[DFT (PBEsol)] TaMnNi6 (P4/mmm): N(E) within ~0.4 eV of EF = 0.569 states/eV per atom, spin polarisation in the vicinity of the Fermi level = 24.69 %, largest atomic spin magnetic moment = 3.417 Bohr magnetons